Within r²SCAN, La2YRhO6 (C2/c) is found to have a volume of 15.2 Å³ per atom.
Within r²SCAN+rVV10, Al2HfTe5 (C2/m) is found to have a volume of 32.1 Å³ per atom.
Cu4Si3 (R-3m) was studied in r²SCAN, where its volume equals 14.3 Å³ per atom.
Within r²SCAN, ScCoRhSn (F-43m) is found to have a volume of 15.9 Å³ per atom.
Within r²SCAN, InGaTiO5 (Pnma) is found to have a volume of 10.9 Å³ per atom.
IrSiO4 (P21) was studied in r²SCAN, where its volume equals 11.2 Å³ per atom.
Mg3NbO5 (P1) was studied in r²SCAN, where its volume equals 10.3 Å³ per atom.
Mg7Mn4AlH24 (P-42m) was studied in r²SCAN, where its volume equals 7.4 Å³ per atom.
Within r²SCAN+U, CsCuF2 (Pa-3) is found to have a volume of 24.9 Å³ per atom.
Within HSE06, MgOs2O6 (Pnn2) is found to have a volume of 11.4 Å³ per atom.
Within r²SCAN+rVV10, SrMn2P2 (P-3m1) is found to have a volume of 20.9 Å³ per atom.
Within r²SCAN, ScGa2N3 (Imm2) is found to have a volume of 11.6 Å³ per atom.
Within r²SCAN, Pb7C2 (P21/m) is found to have a volume of 27.7 Å³ per atom.
Within r²SCAN, Sc2(CN2)3 (scandium carbodiimide) (R-3c) is found to have a volume of 13.5 Å³ per atom.
Within r²SCAN, AgHf2O3(BO3) (Pbca) is found to have a volume of 11.3 Å³ per atom.
Ge2IrO6 (Pbcn) was studied in r²SCAN, where its volume equals 9.7 Å³ per atom.